When a bromine atom occupying a sulfur lattice site (Br_S) in YCu₂Sb₂S₂O₄ in I4/mmm (1-in-8 replacement) is calculated with rVV10, the electronic DOS in a window of about ±0.4 eV centered on the Fermi energy is 0.269 states/eV per atom.
We ran MS-B86bl on HoCu₂Si₂ in I4/mmm and found that its electronic DOS in a window of about ±0.4 eV centered on the Fermi energy is 0.781 states/eV per atom, its DOS spin polarization near E_F is -69.91 % and its max. atomic spin moment m_s is 3.796 μ_B. As measured, HoCu2Si2 (I4/mmm) has an ordered moment of 6.5 μB (for Ho, neutron diffraction).